Calculations on YAP (YAlO3) (ε_biax = -2.4% in the (001) plane, all other strains zero) with HSE yield a theoretical band gap of 7.24 eV.
With rVV10, we obtain for Ge2MnSe4 [R-3m, no. 166] (at p = 2 GPa) a lowest optical phonon at the zone centre (negative if imaginary) of 38.55 cm⁻¹.
Calculations on Pb4CdS5 [I4/m, no. 87] with HSE yield a theoretical smallest direct gap of 1.506 eV and a hole mass (harmonic mean over directions) of 0.344 m_e.
Calculations on Ti2PtNiCu2Al2 [P-4m2] with GGA-PBEsol yield a volume of 13.4 Å³ per atom.
Calculations on Hf2SnGeO8 [C222] with r²SCAN+D3(BJ) yield a static dielectric constant of 10.5.
Calculations on SnSiO4 [Cmmm, no. 65] (shear strain of +3% between the [001] and [010] directions) with r²SCAN yield an energy relative to the unstrained cell of 2.377 meV/atom and a shear stress of 2.560 GPa.
With HSE, we obtain for TaNbSi [Fmmm, no. 69] (remark: without LO-TO splitting) a highest zone-center phonon frequency of 432 cm⁻¹.
With MS1, we obtain for Nb2V3Fe [R-3m, no. 166] (under biaxial strain of +1.5% in the (0001) plane) a theoretical band gap of 0.00 eV.
With PET-MAD-S 1.6+D3(BJ) (machine-learned potential), we obtain for 4H-SnS2 a volume of 22.9 Å³ per atom.
With r²SCAN+D3(BJ), we obtain for Zr2Ta2CN [P2/m, no. 10] a volume of 14.8 Å³ per atom.
Calculations on Pb3GeS4 [R-3m, no. 166] with HSEsol+SOC yield a theoretical smallest direct gap of 0.210 eV.
Calculations on cubic BAs [F-43m, no. 216] (+3% [001] uniaxial strain, lateral dimensions fixed) with HSE yield a mean distance to the nearest neighbour of 2.087 Å, a shortest distance from As to its first shell of neighbours of 2.087 Å and a longest distance from As to its first shell of neighbours of 2.087 Å.
With SevenNet-0 (machine-learned potential), we obtain for TiCrC2 [R3m, no. 160] (remark: without LO-TO splitting) a highest zone-center phonon frequency of 823 cm⁻¹.
Calculations on SrLiO2 [P4/mmm, no. 123] with r²SCAN-L yield a density of states within about 0.2 eV of the Fermi level of 0.881 states/eV per atom and a mean Fermi velocity of 2.279 10⁵ m/s.
With HSE03, we obtain for Cu2AgZn [P4/mmm, no. 123] a bulk modulus of 106 GPa.
With r²SCAN, we obtain for In2MnCuF6 [Fm-3m, no. 225] (remark: doubtful) a density of states within about 0.2 eV of the Fermi level of 0.225 states/eV per atom, a spin polarisation near the Fermi level of 100 % and a largest spin moment on one atom of 4.135 μB.
Calculations on RuCoAl [Cmcm, no. 63] (under biaxial strain of +0.8% in the (001) plane) with PET-OMat-S (machine-learned potential) (remark: without LO-TO splitting) yield a highest zone-center phonon frequency of 399 cm⁻¹.
With r²SCAN, we obtain for Au2MnGeS4 [I-4, no. 82] a formation energy of -0.36 eV per atom.
With HSE, we obtain for Mg3Sr [Fm-3m, no. 225] a theoretical band gap of 0.00 eV.
Calculations on SrInAlTe4 [P4/nbm, no. 125] with GGA-PBEsol yield a hole mass (harmonic mean over directions) of 0.545 m_e, a shear modulus (Hill average) of 14.77 GPa, a Young's modulus (Hill average) of 37.05 GPa, an elastic constant C11 of 39.50 GPa and an elastic constant C12 of 17.16 GPa.
Calculations on SrTe [P6_3/mmc, no. 194] (-1.2% strain applied along the [11-20] axis) with r²SCAN yield an energy relative to the unstrained cell of 0.843 meV/atom and a uniaxial stress, positive in tension of -0.553 GPa.
With HSE03, we obtain for BaCu2S2 [I4_1/amd, no. 141] (ε_biax = -3% in the (001) plane, all other strains zero) a theoretical smallest direct gap of 2.416 eV. Measurements on unstrained BaCu2S2 (α, Pnma) find a band gap of 2.3 eV.
Calculations on ZnSe2C2O6F6 [R-3, no. 148] with LDA (remark: doubtful: it includes the strain energy of another functional's geometry) yield a formation energy of -1.31 eV per atom.
Calculations on GaTaSe4 [P2/c] with HSE yield a volume of 25.6 Å³ per atom.